Simulation summary

1. glassy InGaZnO4, O atom (bonded to 3 In and 1 Ga; 2.80 Å from the defect) at interstitial H (charge -1; as H on metal; nearest metals In at 1.7 Å, Ga at 1.9 Å, Ga at 2.9 Å, In at 3.4 Å and In at 3.5 Å): HSE06 on r2SCAN geometries (remark: such values missed their lab check; a learned potential made the glass; usually not the lowest form at this charge) ¹⁷O NMR quadrupolar coupling parameter C_Q -2.92 MHz